{"compound": "reaction Ni(acac)* → Ni* + acac* on Ni/Si-terminated NiSi(111)", "system": "acac: acetylacetonate", "method": "harmonic transition-state theory on r²SCAN+rVV10//rev-vdW-DF2", "remark": "the same calculation in rev-vdW-DF2 missed its lab check on barriers; the barrier may be far too high, as the path may not begin at the reactant's lowest pose", "base-10 logarithm of the forward reaction rate constant in s⁻¹ at 200 °C": 3.5, "base-10 logarithm of the forward reaction rate constant in s⁻¹ at 300 °C": 5.3, "base-10 logarithm of the forward reaction rate constant in s⁻¹ at 400 °C": 6.6, "log10(k_rev/s⁻¹) at 300 °C, per site at unit coverages": 2.5}
{"compound": "isolated Na⁰–Sn⁰ atom pair", "system": "lowest electronic state found, relative to the separate atoms", "method": "scalar-relativistic ωB97M-V", "remark": "not checked against measurements", "interaction energy at a separation of 0.25 Å [eV]": 6107.5, "interaction energy at a separation of 0.3 Å [eV]": 4034.8, "interaction energy at a separation of 0.35 Å [eV]": 2815.9, "interaction energy at a separation of 0.4 Å [eV]": 2013.3, "interaction energy at a separation of 0.45 Å [eV]": 1452.6, "interaction energy at a separation of 0.5 Å [eV]": 1065.6}
{"compound": "bixbyite Y2O3(111) with 3.1 bridging OH nm⁻², after Cl substitution of 0.5 OH nm⁻²", "system": "1.94 nm² cell", "method": "r²SCAN+rVV10", "VBM of the upper half of the slab vs. vacuum [eV]": -5.45, "CBM of the slab's upper half vs. vacuum [eV]": -1.31}
{"compound": "gas-phase dissociative ionization e⁻ + Si(OMe)3(OPh) → Si(OMe)3 + OPh⁺ + 2 e⁻", "method": "r²SCAN-D4//ωB97X-D3(BJ)", "remark": "not checked against measurements", "thermochemical threshold at 0 K [eV]": 13.02}
{"compound": "aqueous reaction H3PO4 + H9N3O2Si3 (SMILES O[Si]1(O)N[SiH2]N[SiH2]N1) → Si(OH)2(OP(O)(OH)2)(NHSiH2NHSiH2NH2)", "system": "undissociated molecules at 1 mol/L in pure water, no explicit solvent", "method": "r²SCAN-D4/SMD//B3LYP-D4", "remark": "checked against only a few measurements", "ΔrG(25 °C) [kJ mol⁻¹]": -65.1}
{"compound": "electron-induced cleavage of a free WOCl4(OH2) molecule into neutral WOCl4, the H2O⁺ fragment ion and 2 outgoing electrons", "method": "B2GP-PLYP-D3(BJ)//ωB97X-D3(BJ)", "remark": "not checked against measurements", "thermochemical threshold at 0 K [eV]": 13.11}
{"compound": "Mo(110) (clean surface)", "system": "C atom (bonded to H, O and 2 C) of intact adsorbed AlMe2(OiPr), coverage 0.89 per nm²", "method": "RPBE ΔSCF on r²SCAN+rVV10 geometries", "remark": "its lab check passed, but had no case like this; at best metastable, as a reacted form is lower", "binding energy Eb of the carbon 1s level with respect to the Fermi energy after calibration to one experimental line [eV]": 286.26}
{"compound": "beta-Ga2O3", "space_group": "C2/m", "system": "Pt on Ga's site, octahedral Ga site, charge +1, no free-carrier scattering, 1e20 defects/cm³, averaged over directions", "method": "PBEsol (partly with r²SCAN force constants) + T-matrix and Boltzmann transport", "remark": "the same calculation in r2SCAN missed its lab check on dopants that give free carriers", "lattice thermal conductivity κL at 300 K in the mass-only approximation for defect scattering [W m⁻¹ K⁻¹]": 14.1}